HfO6Ti2 (#12) by r2SCANh => formation energy from the elements -3.46 eV/atom
EuF3H (#11) by r²SCAN (remark: the magnetic order is undecided) => largest atomic magnetic moment 6.80 μ_B, magnetization 1.37 T, magnetic energy difference ΔE = E_other − EFM (lowest-energy other order) 0.0 meV per magnetic atom
CeCoSi2 (Cmcm) by PBE => net magnetization 0.00 μ_B/atom
CrK2P2 (#72) by r2SCAN+rVV10 => net magnetization 0.00 μ_B/atom